Simulation summary

[PBEsol] Sc3RuGa2Al3 (P31m), neutral Ru interstitial, 27-atom cell: DOS within ~0.4 eV of EF = 0.500 states/eV per atom
[LDA] Cr3Si (Pm-3n), Nb substituting for Si, 1 in 8: DOS within ~0.4 eV of EF = 0.763 states/eV per atom
[r2SCAN+SOC] SrCa4Ag2 (P2_1/m): DOS within ~0.4 eV of EF = 0.799 states/eV per atom
[r²SCAN] Ti2Sn (P63/mmc), Lu substituting for Ti (11-fold site), 4.17% Lu (remark: doubtful: the average over energy may be far from the value at the Fermi level itself, and can even change the other way): DOS within ~0.4 eV of EF = 0.815 states/eV per atom
[HSE06] Ti7Ni6 (R-3m): DOS within ~0.4 eV of EF = 0.879 states/eV per atom
[r²SCAN] LaNiIn (P31m), Cd substituting for In, 1 in 9: DOS within ~0.4 eV of EF = 0.693 states/eV per atom
[PBEsol] Ba3AlSb2SO8 (P-1), close pair: DOS within ~0.4 eV of EF = 0.096 states/eV per atom
[r²SCAN] AgAuTe (C2/m), zinc substituting for silver, 1 in 8 (remark: doubtful: it relaxed to a cell whose proportions differ from the given one's by over 8%): DOS within ~0.4 eV of EF = 0.097 states/eV per atom
[rev-vdW-DF2] TiNbAl2 (P4/mmm): DOS within ~0.4 eV of EF = 0.632 states/eV per atom
[HSE06] Cr4TiSe8 (P-3m1), bismuth substituting for selenium (4-fold site), 1 in 16 (remark: doubtful: the run may have ended in a false, metastable or unconverged electronic or spin state): DOS within ~0.4 eV of EF = 0.160 states/eV per atom, near-EF spin polarization = 6.45 %, total spin moment per cell = 24.86 Bohr magnetons, maximum site-projected spin moment = 3.433 Bohr magnetons
[HSEsol] Ag (elemental silver) (remark: doubtful): DOS within ~0.4 eV of EF = 0.259 states/eV per atom
[HSE06] NbTi5Si6 (Immm), neutral carbon interstitial, 24-atom cell: DOS within ~0.4 eV of EF = 0.413 states/eV per atom
[PBEsol] Ta3MoC2 (P3m1), neutral molybdenum antisite on the tantalum site (site 1 of 3), 24-atom cell: DOS within ~0.4 eV of EF = 0.364 states/eV per atom
[HSE06] ScPdSn (P-62c), neutral tin vacancy, 36-atom cell: DOS within ~0.4 eV of EF = 0.378 states/eV per atom
[PBEsol] RuCo2Al3 (P4/mmm), Mn substituting for Ru, 1 in 4: DOS within ~0.4 eV of EF = 0.517 states/eV per atom, near-EF spin polarization = -14.87 %, total spin moment per cell = 2.621 Bohr magnetons, maximum site-projected spin moment = 2.468 Bohr magnetons
[HSE06] Mg14AlSn (Amm2) (remark: doubtful): DOS within ~0.4 eV of EF = 0.366 states/eV per atom
[BEEF-vdW] Ti4MoAl3 (P4/mmm), germanium substituting for aluminum (site 2 of 3), 1 in 12: DOS within ~0.4 eV of EF = 0.786 states/eV per atom
[r2SCAN+SOC] YPt2Ge (Pnma): DOS within ~0.4 eV of EF = 0.333 states/eV per atom
[WC] Nb3S4 (P6_3/m): DOS within ~0.4 eV of EF = 0.449 states/eV per atom
[SOGGA] CuInGe2O6 (R3), Sb substituting for Ge (site 1 of 2), 1 in 8: DOS within ~0.4 eV of EF = 0.283 states/eV per atom
[TM] Ta2HfVC3 (P1): DOS within ~0.4 eV of EF = 0.409 states/eV per atom
[PBEsol] InTe (Fm-3m), Zn substituting for In, 1 in 16: DOS within ~0.4 eV of EF = 0.405 states/eV per atom
[HSE06] Heusler VNi2Ga, molybdenum substituting for vanadium, 1 in 8: DOS within ~0.4 eV of EF = 0.444 states/eV per atom
[vdW-DF2] Ba4BiSe2 (I4_1/amd), iodine substituting for selenium, 1 in 8: DOS within ~0.4 eV of EF = 0.718 states/eV per atom